With CCSD(T)//ωB97X-D3(BJ), we obtain for the gas-phase dissociation Si(O)HMe → Si(O)H + CH3 (remark: not checked against measurements) a bond strength (BDE, 0 K) of 3.58 eV. Calculations on (Ga + V)-doped rutile TiO2 (8-f.u. cell, Ti sites substituted with 1 Ga and 1 V) (most stable arrangement identified, P1 cell fully relaxed at 0 GPa) with r2SCAN+rVV10 (remark: not checked against measurements) yield an average Ti bond length of 1.936 Å, a minimum Ti bond distance d_min of 1.805 Å, an effective coordination number of Ti of 5.6, a greatest distance of any Ti atom from its ideal site of 0.21 Å, an average V bond length of 1.790 Å and a minimum V bond distance d_min of 1.718 Å. With HSE06 on r2SCAN geometries, we obtain for a Zn atom (bonded to 4 O; 3.67 Å from the defect) at an O vacancy holding two H (charge +2; as one H on metal and a hydroxyl; the missing O was bonded to 1 In, 1 Ga and 2 Zn; nearest metals Zn at 1.7 Å, Ga at 2.0 Å, Zn at 2.1 Å, In at 3.0 Å and Ga at 3.4 Å) in amorphous In-Ga-Zn oxide (In:Ga:Zn = 3:1:2) (remark: such values missed their lab check; a learned potential made the glass; includes a lasting rearrangement of the glass; the sign means little, as η is near 1) a ⁶⁷Zn C_Q of -19.2 MHz. With CCSD(T)//ωB97X-D3(BJ), we obtain for the gas-phase ion-pair formation e⁻ + TeCl(NEtMe) → Te(NEtMe)⁺ + Cl⁻ + e⁻ (remark: not checked against measurements; a ground state's spin is unsure) a 0 K thermochemical limit for the reaction of 6.47 eV.